La2FeC4 (Ibam); r2SCAN meta-GGA; total magnetic moment per atom: 0.0 μB/atom